According to MS-PBEl, BaSrAl4 (F-43m) has a formation energy of -0.2 eV/atom.